DFT results

1. α-Al2O3 [R-3c], Rh on Al's site, charge +1, spin 1/2, about C1 symmetry, nucleus: Rh with 6 O at 1.94 to 1.98 Å, part of the defect and with the most spin: r2SCAN on HSE06 geometries (remark: transition-metal guests' couplings missed their lab check; the orbital term is left out, and may be large) isotropic ¹⁰³Rh hyperfine coupling a 42.9 MHz, axial ¹⁰³Rh hyperfine coupling b (A∥ = a + 2b) -20.0 MHz
2. bixbyite In2O3, rhodium dopant on an indium site, charge +2, spin 1, on the In site with 6 O at a mean 2.18 Å, about Ci symmetry, nucleus: Rh with 6 O at 1.87 to 2.03 Å, part of the defect and with the most spin: r2SCAN on HSE06 geometries (remark: transition-metal guests' couplings missed their lab check; the orbital term is left out, and may be large) isotropic ¹⁰³Rh hyperfine coupling a 31.6 MHz, axial ¹⁰³Rh hyperfine coupling b (A∥ = a + 2b) -8.89 MHz